Calculated properties

We ran rev-vdW-DF2 on the NH2 adsorbate on the Ru(0001) slab with a pre-existing adlayer of 1.3 Cp rings/nm² (slab cell with a surface area of 1.59 nm²) (remark: this method missed its lab check on clean surfaces) and found that its ΔE_form (ref. NH3(g) and H2(g)) is -0.70 eV.

We ran rev-vdW-DF2 on CC(O)O adsorbed on Ir(111) (remark: this method missed its lab check) and found that its formation energy (gas-phase references: CH4, H2O, H2) is 3.41 eV.